Calculated properties

Calculations on intact adsorbed Zr(NMe2)4 on bare Ge(100), with buckled dimers (p(2×2)) (coverage 0.78 per nm²) with r2SCAN on r2SCAN+rVV10 geometries yield a vacuum-level shift upon adsorption (vs. the adsorbate-free surface) of -1.32 eV.

With r2SCAN on r2SCAN+rVV10 geometries, we obtain for the adsorbed product of the step O-H* + GaMe3 → O-GaMe2* + CH4 on hydroxylated (-111) facet of m-ZrO2 bearing 2.3 terminal and 2.3 bridging OH groups plus 2.3 adsorbed H2O per nm² (0.75 nm⁻² coverage) (remark: the product may have lower forms) a vacuum-level shift upon adsorption (vs. the adsorbate-free surface) of 0.13 eV.

With r2SCAN on r2SCAN+rVV10 geometries, we obtain for intact adsorbed SiMe3(NHSiMe3) on hydroxylated α-Al2O3(0001), with 15.3 bridging OH per nm² (coverage 0.73 per nm²) a vacuum-level shift upon adsorption (vs. the adsorbate-free surface) of 0.25 eV.

Calculations on intact adsorbed acetic acid on pristine hexagonal La2O3(0001) (0.83 nm⁻² coverage) with r2SCAN on r2SCAN+rVV10 geometries (remark: at best metastable, as a reacted form is lower) yield a vacuum-level shift upon adsorption (vs. the adsorbate-free surface) of 0.08 eV.